Task: estimate the DFT (PBEsol) result for LaLuO3 (P3m1) (remark: without LO-TO splitting).
Answer: highest zone-center phonon 528 cm⁻¹

Task: estimate the MACE-MPA-0 (machine-learned potential) result for CdHgS$_2$ (P$\bar{4}$m2, No. 115) (-2% uniaxial deformation along [110]) (remark: without LO-TO splitting).
Answer: highest zone-center phonon 258 cm⁻¹

Task: estimate the DFT (LDA) result for B1 PbSe (+3% uniaxial deformation along [110]) (remark: without LO-TO splitting).
Answer: highest zone-center phonon 55 cm⁻¹
Experimentally, unstrained PbSe (NaCl type, Fm-3m) has a zone-centre TO phonon of 44 cm⁻¹ (77 K).

Task: estimate the PBE+D3(BJ) result for WMoS2Se2 (P3m1) (-2.4% biaxial strain in the (0001) plane) (remark: without LO-TO splitting).
Answer: highest zone-center phonon 447 cm⁻¹